Calculated properties

bare W(110), reaction AlCl3 → AlCl2* + Cl* at a full inhibitor layer of butanethiol (bound by BuSH → C4H9S* + ½ H2; 6.1 per nm²), less one molecule per cell,, 1.48 nm² cell
functional: r2SCAN+rVV10
remark: the inhibitors move aside, over an unknown barrier; the reference layer relaxed to a lower form
Bader charge on the reacting Al atom in the transition state: 1.78 e
Bader charge on the reacting Cl atom in the transition state: -0.67 e

bare TiN(100), reaction Mo(cht)(CO)3 → C10H7MoO3* + H* (by C-H scission, on the surface's metal atoms; Mo(cht)(CO)3 = tricarbonyl(cycloheptatriene)molybdenum) at a full inhibitor layer of trimethoxy(propyl)silane (bound by Si(nPr)(OMe)3 → SiC5H13O2* + CH3O*; 1.7 per nm²), 1.78 nm² cell, gas at 10 Pa
functional: transition-state theory on r2SCAN+rVV10
remark: not checked against measurements; an unconfirmed saddle; assumes that the H is carried off; with estimated vibrations
log10 of the site-normalized net reaction rate in s⁻¹ at 150 °C, with competing channels neglected: -13.5
log10 of the site-normalized net reaction rate in s⁻¹ at 250 °C, with competing channels neglected: -11.5
log10 of the site-normalized net reaction rate in s⁻¹ at 350 °C, with competing channels neglected: -10.2

amorphous HfO2 with 6.7 OH per nm², ZrCl4 adsorbed on a full inhibitor layer of (dimethylamino)trimethylsilane (bound by SiMe3(NMe2) + H* → SiC3H9* + C2H7N; 2.5 per nm²), less one molecule per cell,, 1.19 nm² cell
functional: r2SCAN+rVV10
remark: one patch of a glass that a learned potential made
d(Cl_ads–Hf_surf), shortest: 2.64 Å
d(Zr_ads–O_surf), shortest: 2.17 Å
vertical position of the precursor's Zr atom relative to the topmost non-hydrogen atom of the unperturbed layer, positive above: -2.5 Å
adsorbate net charge from Bader analysis: -0.13 e

bare Cu(111) surface, reaction Ru(dmpd)2 → C14H21Ru* + H* (by C-H scission; Ru(dmpd)2 = bis(2,4-dimethylpentadienyl)ruthenium) at a full inhibitor layer of butanethiol (bound by BuSH → C4H9S* + ½ H2; 6.1 per nm²), 1.48 nm² supercell, gas pressure 10 Pa
functional: transition-state theory on rev-vdW-DF2//r2SCAN+rVV10
remark: not checked against measurements; a surface atom is drawn up, over an unknown barrier; from a constrained structure, not a true saddle; the final products' energy is unknown; with estimated vibrations
log10 of the site-normalized net reaction rate in s⁻¹ at 150 °C, with competing channels neglected: -54.6
log10 of the site-normalized net reaction rate in s⁻¹ at 250 °C, with competing channels neglected: -44.3
log10 of the site-normalized net reaction rate in s⁻¹ at 350 °C, with competing channels neglected: -37.3